Compound	Case	Method	Remark	Bond dissociation energy at 0 K [eV]
the gas-phase dissociation ScF3 → ScF2 + F	-	ωB97M-V//ωB97X-D3(BJ)	not checked against measurements	6.78
the gas-phase dissociation [Cu(iPr-amd)]2 → Cu(iPr-amd) + Cu(iPr-amd)	iPr-amd: N,N'-diisopropylacetamidinato	r²SCAN-D4//ωB97X-D3(BJ)	not checked against measurements	4.77
the gas-phase dissociation MoHCl → MoCl + H	-	ωB97M-V//ωB97X-D3(BJ)	not checked against measurements	2.47
gas-phase dissociation Pd(allyl)F → Pd(allyl) + F	-	r²SCAN-D4//ωB97X-D3(BJ)	not checked against measurements	4.68
vapor-phase elimination of atomic O from MoOF3 to give MoF3	-	r²SCAN-D4//ωB97X-D3(BJ)	not checked against measurements	6.26
dissociation of gaseous (MgF2)2 into its monomers	-	B2GP-PLYP-D3(BJ)//ωB97X-D3(BJ)	not checked against measurements	2.61
gas-phase dissociation HfCpCl2 → HfCpCl + Cl	-	PBE0-D3(BJ)//ωB97X-D3(BJ)	not checked against measurements; a ground state's spin is unsure	5.24
vapor-phase elimination of atomic Cl from TiH2Cl2 to give TiH2Cl	-	CCSD(T)//ωB97X-D3(BJ)	not checked against measurements; some of this molecule's thresholds have a large triples correction	4.48
gas-phase dissociation ZrCl2(OtBu) → ZrCl(OtBu) + Cl	-	PBE0-D3(BJ)//ωB97X-D3(BJ)	not checked against measurements; a ground state's spin is unsure	5.34
gas-phase dissociation InMeF(dmp) → InMe(dmp) + F	dmp: 3-dimethylaminopropyl	r²SCAN-D4//ωB97X-D3(BJ)	not checked against measurements	5.40
the gas-phase dissociation SeH(OEt) → Se(OEt) + H	-	ωB97M-V//ωB97X-D3(BJ)	not checked against measurements	2.93
vapor-phase elimination of atomic F from WSF2 to give WSF	-	ωB97M-V//ωB97X-D3(BJ)	not checked against measurements	6.12
gas-phase dissociation CoMe(CO)4 → Co(CO)4 + CH3	-	ωB97M-V//ωB97X-D3(BJ)	not checked against measurements; the double hybrid and the other functionals disagree	1.60
vapor-phase ReO2(OH) splitting into neutral ReO2 and OH fragments	-	r²SCAN-D4//ωB97X-D3(BJ)	not checked against measurements	5.17
bond scission in a free Mg(O2CH) molecule yielding Mg and O2CH	-	ωB97M-V//ωB97X-D3(BJ)	not checked against measurements	3.53
gas-phase dissociation acac → CH3CCHC(O)CH3 + O	parent molecule: the neutral radical of the acetylacetonato ligand	CCSD(T)//ωB97X-D3(BJ)	not checked against measurements	5.38